First-principles data

Q: What does HSE06 hybrid DFT give for K$_2$MgSnTe$_4$ (space group I$\bar{4}$2m)?
A: The calculated smallest valence-to-conduction band separation at the same k-point is 1.78 eV.

Q: What does r2SCAN meta-GGA give for Ba$_3$Zn$_2$P$_4$ (space group C2/m)?
A: The shear modulus is 31 GPa and the Young modulus is 77 GPa.